formula, space group, method, remark, ω_max(Γ) [cm-1]
tetragonal Fe2AlSe2, No. 139, PET-OMat-S (machine-learned potential), without LO-TO splitting, 261
BiAs3Te6, P21/m, PET-MAD-S 1.6 (machine-learned potential), without LO-TO splitting, 206
W3BC3, Imm2, PET-OMat-S (machine-learned potential), without LO-TO splitting, 1159
triclinic C6H12N4O8Ge, No. 2, HSE06+D3(BJ), doubtful: the cell isn't fully relaxed; without LO-TO splitting, 3382
FeNiSi, P63/mmc, DFT (r2SCAN), doubtful; without LO-TO splitting, 382
rhombohedral Nb2NiAl3, No. 166, DFT-PBEsol, without LO-TO splitting, 538
hexagonal Rb2NbVS4, No. 187, DFT-PBEsol, without LO-TO splitting, 428
hexagonal Zr2FeZn3, No. 194, DFT (r2SCAN), doubtful; without LO-TO splitting, 284
Sr2Ca3Pt2, C2/m, DFT-PBEsol, without LO-TO splitting, 216
orthorhombic V5Ir, No. 65, PET-OMAD-S (machine-learned potential), without LO-TO splitting, 302
MnFe3P4, Pmm2, DFT (r2SCAN), without LO-TO splitting, 407
trigonal Co8NiAg, No. 156, EAM (force field), without LO-TO splitting, 315
orthorhombic ScSnF5, No. 71, PET-MAD-S 1.6 (machine-learned potential), without LO-TO splitting, 516
tetragonal MgZr2Mo, No. 123, DFT-PBEsol, without LO-TO splitting, 256
TiCo2Al5, I4/mmm, HSE12, without LO-TO splitting, 403
hexagonal AuRhO2, No. 194, SevenNet-0 (machine-learned potential), without LO-TO splitting, 467
tetragonal Sc5PdGa4, No. 123, PET-OMat-S (machine-learned potential), without LO-TO splitting, 243
cubic La2Pd2O7, No. 227, DFT-PBEsol, without LO-TO splitting, 564
tetragonal CaAgSn2, No. 129, PET-MAD-S 1.6 (machine-learned potential), without LO-TO splitting, 189
orthorhombic CaYPt2Ga, No. 44, hybrid DFT (HSE06), without LO-TO splitting, 216
Pb2BiTaO6, P4/mmm, MACE-MPA-0 (machine-learned potential), without LO-TO splitting, 759
tetragonal Mn5AlSi4, No. 123, PET-OMat-S (machine-learned potential), doubtful: it relaxed to a cell whose proportions differ from the given one's by over 8%; without LO-TO splitting, 339
monoclinic Ag3Bi2, No. 12, MACE-MPA-0 (machine-learned potential), without LO-TO splitting, 156
hexagonal UReB3, No. 194, DFT-PBEsol, without LO-TO splitting, 965